Calculated properties

With vdW-DF-cx, we obtain for SiSbTe3 in Cm (Cm order with 63% unlike pairs) (remark: doubtful: it includes the strain energy of another functional's geometry) a ΔE relative to the Cm ordered structure (33% unlike pairs) of -4.543 meV atom⁻¹.
Calculations on triclinic Sr₃Au₂Sn₃Pb in P1̄, #2 (P1 ordered phase, 0% dissimilar pairs) with optB88-vdW (remark: doubtful: it includes the strain energy of another functional's geometry) yield a ΔE relative to the Cm ordered structure (33% unlike pairs) of -0.347 meV atom⁻¹.